r2SCAN run on SrSb2O6 (C2/m) finished: bulk modulus = 92 GPa
HSE06 run on Nb4Sn3 (No. 139), neutral Sn on the Nb site (Sn(Nb)) (14-fold site), 35-atom cell, Nb-rich (remark: doubtful: it includes the strain energy of another functional's geometry) finished: defect formation energy = 2.40 eV
r2SCAN run on Mg4PtPdGe2 (P-6m2), (11-20) surface, 6.6 Å film finished: work function = 4.10 eV
LDA run on Ti3VMo4Pd4 (No. 107) (remark: doubtful: it includes the strain energy of another functional's geometry) finished: energy of formation = -0.35 eV per atom
r2SCAN run on MgHfPt14 (No. 123), neutral B interstitial defect (B(i)), 32-atom cell finished: largest shift of a host atom = 0.120 Å
HSE06 run on WMo11 (No. 71), neutral vacancy on the Mo sublattice (V(Mo)) (site 1 of 5), 24-atom cell, W-rich (remark: doubtful: it includes the strain energy of another functional's geometry) finished: defect formation energy = 3.96 eV
PET-OMAD-S (machine-learned potential) run on Ti5C3Si2 (R-3m), Ta substituting for Ti (site 1 of 3), 1 in 20 finished: substitution energy = 0.08 eV
HSE06 run on MgAl2O4 (I41/amd), Pd substituting for Mg, 1 in 4 (remark: doubtful: it includes the strain energy of another functional's geometry) finished: substitution energy = 7.50 eV
HISS+SOC run on ordered MoS0.5Te1.5 (No. 12), atomically thin sheet, 3 layers (remark: doubtful) finished: ionization potential = 5.37 eV
r2SCAN run on HfRuRhIn (No. 216), substitutional Al on the In site (Al(In)), 1 in 8 finished: density of states within about 0.4 eV of the Fermi level = 0.168 states/eV per atom
PBEsol run on MgAcReO6 (No. 149), (11-20) facet, 5.2 Å film finished: computed band gap = 1.58 eV
HSE06 run on ordered YGa0.2Al0.8 (No. 123), (101) facet, 10.5 Å film finished: density of states within about 0.2 eV of the Fermi level = 0.419 states/eV per atom
HSE06 run on VCr2Pt8 (No. 71), (001) facet, 17.3 Å film finished: work function = 4.98 eV
PBEsol run on InAlBSb3 (No. 44) finished: bulk modulus = 59 GPa
PBEsol run on Al2AsBi (I-42d), (110) surface, 4.3 Å film finished: computed smallest direct gap = 1.631 eV
r2SCAN run on CsMgInAs2 (No. 12) finished: lattice constant a = 14.16 Å, lattice constant b = 4.440 Å, lattice constant c = 10.49 Å